formula  method  remark  dielectric layer mass density [g/cm^3]  optical dielectric constant of the insulator
amorphous Sc0.9Sr0.1O1.45 on GaN  r²SCAN  a learned potential made the glass  3.745  4.057
amorphous Sc0.8Zr0.2O1.6/GaN gate stack  r²SCAN  a learned potential made the glass  4.080  4.300